| crystal | space group | method | remark | result |
|---|---|---|---|---|
| GaCs3F6 | R-3 | DFT-HSE06 | doubtful | hole mass (harmonic mean over directions) 3.823 m_e |
| Al2NiCuAg4Te8 | C2 | DFT-PBEsol | - | density of states within about 0.4 eV of the Fermi level 0.585 states/eV per atom; energy of mixing from Ag2CuAlTe4 and Ag2NiAlTe4 in the I-4 structure -0.917 meV/atom |